## Mn2ZrGe2 (I4/mmm), (100) surface, 3.8 Å film
LDA results
density of states within about 0.2 eV of the Fermi level: 0.976 states/eV per atom
spin polarisation near the Fermi level: -13.25 %
largest spin moment on one atom: 4.083 μB

## Hf2In5, (100) film, about 10 Å thick, with Tl for the outermost In
HSE12 results
density of states within about 0.2 eV of the Fermi level: 0.517 states/eV per atom

## Ti₂PdN (#166), (112̄0) face, 4.4 Å thick film
r2SCAN+D3(BJ) results
density of states within about 0.2 eV of the Fermi level: 0.746 states/eV per atom

## MgZr₂Sn (#139)
WC results
density of states within about 0.2 eV of the Fermi level: 0.619 states/eV per atom
mean Fermi velocity: 4.180 10⁵ m/s

## RhAu₄ (#87)
r2SCAN+SOC results
density of states within about 0.2 eV of the Fermi level: 0.589 states/eV per atom

## Pd₃Se (#63), (110) face, 9.1 Å thick film
GGA-PBEsol results
density of states within about 0.2 eV of the Fermi level: 0.683 states/eV per atom

## HfCo₂B₂ (#139), (100) face, 5.1 Å thick film
LDA results
density of states within about 0.2 eV of the Fermi level: 0.700 states/eV per atom

## AgCuSb (#129), (001) face, 12.6 Å thick film
HSE06 results
remark: doubtful
density of states within about 0.2 eV of the Fermi level: 0.390 states/eV per atom

## Ca₂RuGa₃ (#194), (101̄0) face, 14.2 Å thick film
r²SCAN results
density of states within about 0.2 eV of the Fermi level: 0.546 states/eV per atom

## Y₂Rh₂Zn (#71), (010) face, 11.6 Å thick film
optB88-vdW results
density of states within about 0.2 eV of the Fermi level: 0.550 states/eV per atom

## SrIn2Bi (Pmmn), (001) surface, 15.2 Å film
GGA-PBEsol results
density of states within about 0.2 eV of the Fermi level: 0.411 states/eV per atom

## Ti₄CrN₅ (#139), (110) face, 8.4 Å thick film
GGA-PBEsol results
remark: not the ground state
density of states within about 0.2 eV of the Fermi level: 0.395 states/eV per atom
spin polarisation near the Fermi level: -12.59 %
largest spin moment on one atom: 2.505 μB